Computed values

compound  symmetry  case  theory  remark  result
cubic BAs  F-43m  vacancy on B's site, charge -3, no free-carrier scattering  r2SCAN + T-matrix and Boltzmann transport  this method missed its lab check on dopants that give free carriers; a lower structure may have been missed; this charge state may not be the stable one  n_defect for a 10% reduction in κL at 300 K 3e+17 cm^-3; n_defect for a 50% reduction in κL at 300 K 3.1e+18 cm^-3
amorphous In-Ga-Zn oxide (In:Ga:Zn = 1:3:6)  -  O atom (bonded to 1 Ga and 2 Zn; 3.47 Å from the defect) at interstitial H (charge +1; as a hydroxyl; nearest metals Zn at 2.2 Å, Zn at 2.4 Å, Zn at 2.4 Å, Ga at 2.6 Å and Zn at 2.8 Å)  HSE06 on r2SCAN geometries  such values missed their lab check; a learned potential made the glass; includes a lasting rearrangement of the glass  electric quadrupole coupling constant C_Q of the O-17 nucleus 5.58 MHz
amorphous InGaZnO₄  -  O atom (bonded to 3 In and 1 Zn at 2.05 to 2.21 Å), sample 5, generated by quenching, no defect introduced  HSE06 on r2SCAN geometries  such values missed their lab check; a learned potential made the glass  electric quadrupole coupling constant C_Q of the O-17 nucleus 1.95 MHz
amorphous 3:2:1 indium-gallium-zinc oxide  -  O atom (bonded to 2 Ga and 2 Zn; 3.89 Å from the defect) at an O vacancy holding two H (charge 0; as two H on metals; the missing O was bonded to 2 In, 1 Ga and 1 Zn; nearest metals Zn at 1.9 Å, Ga at 2.1 Å, In at 2.5 Å, In at 3.1 Å and In at 3.6 Å)  HSE06 on r2SCAN geometries  such values missed their lab check; a learned potential made the glass  electric quadrupole coupling constant C_Q of the O-17 nucleus -3.79 MHz
diffusion of the Ni self-interstitial along the Σ5 (310)[001] symmetric tilt grain boundary in CsCl-type NiAl  -  -  r2SCAN  not checked against measurements; may depend on the cell's width  migration barrier along [1-30] 2.22 eV; minimum migration barrier over directions, relative to the bulk value 1.09 eV; migration barrier in the easiest direction minus the bulk's, plus the segregation energy -2.61 eV
F–P bond cleavage in adsorbed PF, leaving F* and P*, on IrAl(110) with mixed Al/Ir termination  -  -  harmonic transition-state theory on rev-vdW-DF2  this method missed its lab check on barriers; the saddle has no imaginary mode on a rigid slab; the saddle is mainly another motion than the bond's breaking  log10 of the reverse rate constant in s⁻¹ at 300 °C, per site at unit coverages 11.1
hydroxylated m-HfO₂(-111) with 2.3 terminal and 2.3 bridging OH groups per nm²  -  band of the bend of OH bonded to two Hf (mixed with the Hf-O stretch of OH bonded to two Hf; the 3rd highest in wavenumber of 3 such; one mode per cell) at the reacting site before the step O-HfCl3* + H2O → O-HfCl2(OH)* + HCl (earlier: HfCl4 binds at O-H and loses Cl as HCl), lateral cell size 1.3 nm²  PBEsol  such values missed their lab check in r2SCAN+rVV10  harmonic vibrational wavenumber ν̃ 469 cm^-1
amorphous SiO₂ with a monoclinic HfO₂(001) overlayer  -  Si atom (bonded to 2 O at 1.63 to 1.77 Å with an angle of 102°; 3.3 Å from the defect's centre; 2.5 Å into the amorphous SiO2 from the interface) at interstitial Hf (charge +2; 1.0 Å into the amorphous SiO2 from the interface) in a stack  r2SCAN ΔSCF on HSE06 geometries  atoms' shifts narrowly missed their lab check; one small model of the interface; includes a wider rearrangement of the stack; atoms move off their sites; a final state kept from drawing electrons into an empty level; the frozen core made Si's shifts 12% too large in test molecules  Si 2p BE shift vs. the same atom without the defect -0.53 eV